compound	space group	case	functional	result
Ti2AlCu	P4/mmm, No. 123	at the lattice parameters of Ti2AlAg	N12	net moment 0.00 μB per atom
BaMgZrSe4	P4/nbm, No. 125	(001)-plane biaxial strain: +2.4%	DFT (PBEsol)	theoretical smallest direct gap 2.400 eV
Cu2InScO4	C2/m, No. 12	at the lattice parameters of Cu2InAlO4	DFT (LDA)	theoretical smallest direct gap 1.517 eV
Ag3Cu	I4/mmm, No. 139	-	DFT (LDA)	density of states within about 0.2 eV of the Fermi level 0.283 states/eV per atom; mean Fermi velocity 12.48 10⁵ m/s